Calculated properties

According to DFT-r2SCAN, substitutional Br on the Se site (next to 4 Mg) in Mg3Zn4S5Se2 (space group R3m, no. 160) (1-in-6 replacement) has a calculated widest gap near the Fermi level of 2.113 eV and a calculated gap between filled and empty levels of 0.000 eV.